| compound | space group | case | functional | remark | result | experiment |
|---|---|---|---|---|---|---|
| Ca3SbAs | Pmmn | n-type carriers | r²SCAN+SOC | The undoped crystal's own electrons and holes change the coefficient by 10 μV/K or more up to 10¹⁸ per cm³ at 900 K, and the second set's often at heavier doping and lower temperature too. Those values hang on the gap, and on giving electrons and holes the same relaxation time. r2SCAN usually makes a gap too narrow. HSE06 gives these bands a gap of 1.19 eV | Seebeck coefficient at 900 K and a carrier concentration of 1e+18 cm⁻³ -629 μV K⁻¹; Seebeck coefficient at 900 K and a carrier concentration of 1e+19 cm⁻³ -499 μV K⁻¹; Seebeck coefficient at 900 K and a carrier concentration of 1e+20 cm⁻³ -309 μV K⁻¹; Seebeck coefficient at 900 K and a carrier concentration of 1e+21 cm⁻³ -137 μV K⁻¹ | - |
| MnP2S6 | C2 | 600 K | r²SCAN+rVV10 | - | 100 × F_cubic/F_harmonic at classical thermal displacements 23; percent of heat-carrying phonon scattering due to four-phonon processes 10; wave-like tunneling share of κ_L in percent 3 | - |
| rubidium hexatitanate | C2/m | - | DFT (r2SCAN) | - | maximum polar-mode LO frequency ω_LO 934 cm^-1 | - |
| SrZrF6 | Cmme | - | DFT (r2SCAN) | - | nearest-neighbour Zr–F distance 2.03 Å; nearest-neighbour Sr–F distance 2.48 Å | - |
| zinc monoselenide | R3m | - | DFT (r2SCAN) | - | maximum phonon frequency 249 cm^-1; highest longitudinal-optic mode frequency at the Brillouin zone centre 249 cm^-1; ⟨ω_ph⟩ 154 cm^-1; Debye temperature from the mean phonon frequency 295 K; width of the largest phonon bandgap 0 cm^-1; zero-point energy 28.6 meV atom⁻¹ | ZnSe (F-43m): Debye temperature = 271 K (calorimetric, extrapolated to 0 K); ZnSe (phase not stated): zone-centre LO phonon = 31.7 meV (90 to 250 K) |
| Er(SeO3)Cl | Pnma | 300 K | DFT (r2SCAN) | - | 100 × F_cubic/F_harmonic at classical thermal displacements 16; percent of heat-carrying phonon scattering due to four-phonon processes 20; wave-like tunneling share of κ_L in percent 10 | - |
| MgCdO2 | I-42d | - | DFT (r2SCAN) | signs depend on the cell's orientation | second-order nonlinear coefficient d14 -6.67 pm/V | - |
| MgRuIrO6 | P-31c | 300 K | DFT (r2SCAN) | metallic, and in good metals electrons carry most of the heat; the lattice part leaves out scattering by electrons, so may be too high | κ_L along a 20 W m⁻¹ K⁻¹; b-axis lattice thermal conductivity 20 W m⁻¹ K⁻¹; lattice thermal conductivity along the c axis 20 W m⁻¹ K⁻¹ | - |